DFT results

PBE run on rhombohedral Ga₄AsSb₃ [No. 160], Si dopant on an As site (SiAs), site fraction 1/4 finished: substitution energy E_sub = 0.96 eV